r2SCAN with HSE06 band edges run on Al7BN8 in Cm, Bi on Al's site, an ordered alloy, on the 4b site with 4 N neighbours at a mean 1.88 Å (remark: such peaks were too low in GaN) finished: emission peak if radiative (electron capture at charge +1) = 2.23 eV
r2SCAN with HSE06 band edges run on ferroelectric SrBi2Ta2O9, Cd_Ta (remark: such peaks were too low in GaN) finished: emission peak if radiative (electron capture at charge 0) = 1.04 eV
r2SCAN with HSE06 band edges run on Al8SbAs7 in F-43m, F on Sb's site, an ordered alloy (remark: such peaks were too low in GaN) finished: emission peak if radiative (electron capture at charge +2) = 0.55 eV
r2SCAN with HSE06 band edges run on MgZn3Se4 in P-43m, Re_Mg, ordered alloy (remark: such peaks were too low in GaN) finished: emission peak if radiative (electron capture at charge +2) = 1.64 eV
r2SCAN with HSE06 band edges + a polaron self-interaction correction run on ZrSiO4 in I4_1/amd, Be_Zr (remark: such peaks were too low in GaN) finished: emission peak if radiative (electron capture at charge -1) = 3.28 eV
r2SCAN+rVV10 with HSE06 band edges + a polaron self-interaction correction run on Mg3CdTe4 in P-43m, K_Cd, ordered alloy (remark: not converged with the cell's size; such peaks were too low in GaN; this method missed its lab check on levels) finished: emission peak if radiative (electron capture at charge 0) = 1.57 eV
r2SCAN with HSE06 band edges run on Ga7AlAs8 in F-43m, Zr on Ga's site, an ordered alloy, on the 24g site with 4 As neighbours at a mean 2.46 Å (remark: such peaks were too low in GaN; this method missed its lab check on levels) finished: emission peak if radiative (hole capture at charge 0) = 1.01 eV
r2SCAN with HSE06 band edges run on normal spinel MgAl2O4, Ti_Mg (remark: such peaks were too low in GaN; this method missed its lab check on levels) finished: emission peak if radiative (hole capture at charge +1) = 2.55 eV
r2SCAN+rVV10 with HSE06 band edges run on GaAlSb2 in P-4m2, W_Al, ordered alloy (remark: such peaks were too low in GaN) finished: emission peak if radiative (hole capture at charge 0) = 0.60 eV
r2SCAN with HSE06 band edges run on InAl7N8 in Cm, vanadium atom occupying an In lattice site, ordered alloy (remark: such peaks were too low in GaN; this method missed its lab check on levels) finished: emission peak if radiative (hole capture at charge 0) = 1.83 eV
r2SCAN with HSE06 band edges run on Dy2O3 in Ia-3, Ti_i (remark: a lower state may be missing; an unsure finite-size correction; such peaks were too low in GaN) finished: emission peak if radiative (electron capture at charge +4) = 1.63 eV
r2SCAN with HSE06 band edges run on zincblende ZnS in F-43m, Ni_Zn (remark: such peaks were too low in GaN; this method missed its lab check on levels) finished: emission peak if radiative (hole capture at charge -1) = 2.03 eV